Q: What does RPBE on rescaled rev-vdW-DF2 geometries give for the N adatom on Ru(10-11) (1.5 N/nm², most stable site) (remark: the same calculation in rev-vdW-DF2 missed its lab check on pure metals)?
A: The adsorption energy (N taken from gaseous NH3 minus 3/2 H2, negative if exothermic) is 0.12 eV.

Q: What does r²SCAN+rVV10 give for the etch step ClF3(g) → ClF2 (on 1 O) + F (on 1 Zr) (ClF3 breaking its Cl-F bond) on bare monoclinic ZrO2(-111) (1.33 nm² cell)?
A: The highest occupied level of the slab (before the step, relative to vacuum) is -6.88 eV and the lowest unoccupied level of the slab (before the step, relative to vacuum) is -2.72 eV.

Task: estimate the r²SCAN ΔSCF on r²SCAN+rVV10 geometries result for a surface Zn atom (bonded to 4 O; 1.3 Å below the adsorbate-free surface's top heavy atom; Zn-O 1.95 to 2.11 Å; one of 2 alike) beside the adsorbed product of the step O-H* + O-GaMe2* → (O)2GaMe* + CH4 (earlier: GaMe3 binds at O-H and loses Me as CH4) on hydroxylated wz-ZnO(0001) (5.6 μ-OH nm⁻²) (at a coverage of 0.92/nm²) (remark: its lab check passed, but had no case like this; the slab has an unscreened polarization field; the slab's own field lowers the top's lines by roughly 0.2 eV against the substrate's; its calibration, in a metal, may not carry over; the product may have lower forms).
Answer: core-level Zn 2p3/2 binding energy (from the vacuum level of the adsorbate-free surface, calibrated to one measured line) 1024.65 eV

Q: What does r²SCAN+rVV10 give for an adjacent Hf-on-Mo and O-on-S substitution pair in suspended monolayer 2H-MoS2 (remark: not checked against measurements)?
A: The binding energy (positive if they attract) (between neutral defects) is 0.58 eV.

Q: What does DD-RSH-CAM give for Cd_{W} in WO3 [P2_1/c] (remark: a charge may not be stable; the carriers may be the host's own)?
A: The transition level above valence band (+4/+3) is 1.35 eV and the transition level below conduction band (+4/+3) is 2.51 eV.

Task: estimate the optB88-vdW//rev-vdW-DF2 result for the reaction Rh(Me-amd)(CO)2* → Rh(CO)2* + Me-amd* on Rh(111) precovered with 10.2 Si per nm² (1.57 nm² cell, Me-amd: N,N'-dimethylacetamidinate) (remark: the same calculation in rev-vdW-DF2 missed its lab check on clean surfaces' barriers; the surface itself rearranges).
Answer: activation barrier from the adsorbed reactant 0.07 eV and energy of the transition state relative to the gas-phase reactant -3.40 eV

Task: estimate the r²SCAN result for an O atom (bonded to 1 Ga and 2 Zn; 3.79 Å from the defect) at an O vacancy holding one H (charge +1; as H on metal; the missing O was bonded to 2 Ga and 1 Zn; nearest metals Ga at 1.7 Å, Ga at 1.7 Å, Zn at 2.6 Å, Ga at 3.5 Å and Zn at 3.5 Å) in amorphous oxide with a metal composition of In:Ga:Zn = 2:3:1 (remark: not checked against measurements; a learned potential made the glass; includes a lasting rearrangement of the glass; without the cell's charged background, about 0.2 eV higher per unit of positive charge; with the core hole its sign may differ).
Answer: initial-state O 1s binding-energy shift (relative to its element's mean in the defect-free film) -0.79 eV and initial-state O 1s binding-energy shift (relative to the same atom without the defect) -0.31 eV

Task: estimate the HISS result for a V_O carrying 2 extra F atoms near the Si4O5N2/Si(001) heterointerface (Si side of interface 2, d = 0.6 Å) (remark: one site in one model; a nearby site is lower; a lower state of another sort isn't counted; not checked against measurements).
Answer: binding energy (positive if bound) relative to 2 free F atoms (charge 0 before and after) 9.14 eV, binding energy (positive if bound) relative to 2 free F atoms (Fermi level at the VBM of Si) 9.14 eV, binding energy (positive if bound) relative to 2 free F atoms (Fermi level at mid-gap of Si) 9.14 eV and binding energy (positive if bound) relative to 2 free F atoms (Fermi level at the CBM of Si) 9.14 eV

Q: What does r²SCAN+rVV10 give for a free-standing (101) film of 6 cation layers cut from anatase (I41/amd) TiO2 (2×1 cell, bare, doped with 2 Lu for Ti and 1 O vacancy per 39 Å² cell, dopants in the outermost cation layer) (remark: not checked against measurements)?
A: The solution energy (taking up bixbyite Lu2O3 and giving off rutile TiO2) is 0.863 eV per Lu and the change on doping in the vacuum-level step (face near the dopants minus far face) is -1.04 eV.

Task: estimate the B2GP-PLYP-D3(BJ)//ωB97X-D3(BJ) result for the gas-phase dissociation SbMe2(OiPr) → SbMe2 + OiPr (remark: not checked against measurements).
Answer: bond dissociation energy at 0 K 3.08 eV

Q: What does HSE06 on r²SCAN geometries give for an H atom (of a hydroxyl; nearest O at 0.972 and 2.59 Å; its O has Zn at 2.11 Å (which has 4 O), In at 2.35 Å (6 O), In at 2.44 Å (6 O)) at interstitial H (charge +1; as a hydroxyl; nearest metals Zn at 2.4 Å, In at 2.8 Å, In at 2.8 Å, In at 2.9 Å and In at 3.2 Å) in indium zinc oxide (amorphous, 2 In per 1 Zn) (remark: such values missed their lab check, which had only other elements; a learned potential made the glass)?
A: The quadrupole coupling C_Q of ²H is 0.290 MHz and the field-gradient asymmetry η is 0.02.

Q: What does DD-r²SCAN give for a nearest-neighbor Ti_{Hf}–N_{i} pair in m-HfO2 (total magnetic moment 1 μB for q = +2 and 0 μB for q = +1) (remark: a lower electronic state was found; such values missed their lab check)?
A: The emission width at 0 K (electron capture at charge +2) is 0.44 eV.